S-phase Al2CuMg, Cd incorporated on the Mg sublattice (Cd_Mg), sublattice concentration 1/12 | r²SCAN+D3(BJ)-ATM | density of states within about 0.4 eV of the Fermi energy 0.249 states/eV per atom
NiAs-type aluminum arsenide (11-20), film thickness 7.5 Å | DFT (PBE) (remark: doubtful) | density of states within about 0.4 eV of the Fermi energy 0.237 states/eV per atom
1T-tantalum disulfide | PBE+D3(BJ) | density of states within about 0.4 eV of the Fermi energy 0.439 states/eV per atom
IrRu5 (space group R32, No. 155), neutral Ir vacancy defect (v_Ir), simulation box of 24 atoms | DFT (PBEsol) | density of states within about 0.4 eV of the Fermi energy 0.908 states/eV per atom
V4ScN5 (space group P4/mmm, No. 123), neutral N vacancy defect (Va_N) (3-fold site), simulation box of 30 atoms | DFT-LDA | density of states within about 0.4 eV of the Fermi energy 0.704 states/eV per atom | net spin magnetisation per cell 0.001 μ_B | largest on-site spin moment 0.003 μ_B
C54 TiGe2 (space group Fddd), Ta substituting for Ti, 25% Ta | r2SCAN meta-GGA | density of states within about 0.4 eV of the Fermi energy 0.307 states/eV per atom
L12 Ir3V, neutral O interstitial defect (O_i), simulation box of 32 atoms | DFT (PBEsol) | density of states within about 0.4 eV of the Fermi energy 0.662 states/eV per atom
MoVS2Se2 (space group P3m1), Cr substituting for Mo, 1 in 4 | DFT-LDA | density of states within about 0.4 eV of the Fermi energy 0.393 states/eV per atom | spin polarization around the Fermi energy -7.95 % | net spin magnetisation per cell 1.537 μ_B | largest on-site spin moment 0.358 μ_B
TaTiC (space group Imma, No. 74) | DFT (PBE) (remark: doubtful: the average over energy may be far from the value at the Fermi level itself, and can even change the other way) | density of states within about 0.4 eV of the Fermi energy 0.632 states/eV per atom
Al3AuHf2 (space group R-3m, No. 166), Zr incorporated on the Hf sublattice (Zr_Hf), doped with 12.5% zirconium | DFT-LDA | density of states within about 0.4 eV of the Fermi energy 0.634 states/eV per atom
β-brass (ZnCu) (space group Pm-3m, No. 221), In incorporated on the Zn sublattice (In_Zn), sublattice concentration 1/16 | DFT (PBE) | density of states within about 0.4 eV of the Fermi energy 0.257 states/eV per atom
Hf2NbN3 (space group Immm), neutral N vacancy (site 1 of 2), 30-atom cell | DFT-LDA | density of states within about 0.4 eV of the Fermi energy 0.327 states/eV per atom
Ru5NbTi4 (space group P4/m, No. 83), Ta incorporated on the Ti sublattice (Ta_Ti), sublattice concentration 1/12 | DFT (PBEsol) | density of states within about 0.4 eV of the Fermi energy 0.503 states/eV per atom
copper aluminum ditelluride (space group R-3m, No. 166), Cd incorporated on the Cu sublattice (Cd_Cu), sublattice concentration 1/7 | SCAN (remark: doubtful) | density of states within about 0.4 eV of the Fermi energy 0.311 states/eV per atom
Si6C5Ge (space group P1), B substituting for C (site 3 of 5), 1 in 10 | GFN1-xTB (tight binding) | density of states within about 0.4 eV of the Fermi energy 0.074 states/eV per atom
InPd2Ca2 (space group C2/c, No. 15) | DFT (PBEsol) | density of states within about 0.4 eV of the Fermi energy 0.434 states/eV per atom